Within r2SCAN, MAX-phase InZr2N is found to have a DOS within ~0.4 eV of E_F of 0.393 states/eV per atom.

A neutral missing manganese atom in MnK4Br6 in R-3c (44 atoms per supercell) was studied in r2SCAN, where its total spin magnetic moment of the cell equals 13 Bohr magnetons and its maximum atom-resolved spin moment equals 4.548 Bohr magnetons.

Within BEEF-vdW, WSc7Si16 in P-1 (dopants close together) (remark: doubtful: it includes the strain energy of another functional's geometry) is found to have a defect pairing energy (negative when pairing is favourable) of 0.008 eV.

Within LDA, a neutral Tl vacancy in Tl2Au4S3 in Pmmn (36-atom cell, from the pure elements) (remark: doubtful: it includes the strain energy of another functional's geometry) is found to have an E_form of 2.0 eV.

Within PBEsol, InGa2Al3P6 in R3 is found to have a harmonic average of the effective mass of holes over crystal directions of 0.313 mₑ.

The (110) surface of CaV3O8 in C2/m (14.0 Å film) was studied in PET-OMat-S (machine-learned potential), where its surface energy equals 1.1 J/m².

a (110)-oriented Al5Ni4Ta surface in P4/mmm (8.0 Å slab) was studied in r²SCAN+rVV10 (remark: doubtful), where its DOS within ~0.2 eV of E_F equals 0.582 states/eV per atom.

Within r²SCAN+SOC, a (010)-oriented ZnCd4Se2Te3 surface in Imm2 (6.6 Å slab) (remark: doubtful: it includes the strain energy of another functional's geometry) is found to have a surface energy of 0.3 J/m².

Within r2SCAN, a neutral missing strontium atom in AlIn3Ag4Sr2 in P-4m2 (30 atoms per supercell) is found to have a mean outward relaxation of the nearest neighbours around the defect of -0.043 Å and a largest displacement of a host atom of 0.585 Å.

Within LDA, a (100)-oriented InPO4 surface in I-4 (5.2 Å slab) is found to have an E_vac − E_VBM of 8.4 eV.

Within LDA, a substitutional lead impurity at the scandium site (site 2 of 2) in ScYO3 in R3 (substitution level 1/8) is found to have a total spin magnetic moment of the cell of 0.998 Bohr magnetons and a maximum atom-resolved spin moment of 0.200 Bohr magnetons.

Within HSE06, a neutral Ga-on-As antisite (site 2 of 3) in Ga5AlAs6 in P31m (36-atom cell, from the pure elements) (remark: doubtful: it includes the strain energy of another functional's geometry) is found to have an E_form of 3.0 eV.